Calculated properties

1. bare m-HfO2(001) surface, surface Hf atom (bonded to 6 O, and to O of the adsorbate; 1.1 Å below the adsorbate-free surface's top heavy atom) beside intact adsorbed Si(OEt)4, θ = 0.95 nm⁻²: r2SCAN+rVV10 (remark: the surface is metastable, as it has a lower form; partly dissociated, with a bond stretched by over 18%; at best metastable, as a reacted form is lower) shortest Hf-O bond distance 2.03 angstrom, length of the longest hafnium–oxygen bond 2.32 angstrom, r(Hf_surf–O_ads) 2.32 angstrom